First-principles data

Formula; Theory; Calculated lower sheet's gap [eV]; Calculated upper sheet's gap [eV]
2D heterostructure Mo₀.₂₅W₀.₇₅S₂/WSTe; HSE06 with r²SCAN's spin-orbit shift; 1.649; 2.048
2D heterostructure WSeS/PtSe₂; HSE06 with r²SCAN's spin-orbit shift; 1.741; 1.904
2D heterostructure PtTeSe/HfS₂; HSE06 with r²SCAN's spin-orbit shift; 2.007; 1.131
2D heterostructure WSTe/WSeS; HSE06 with r²SCAN's spin-orbit shift; 1.904; 1.649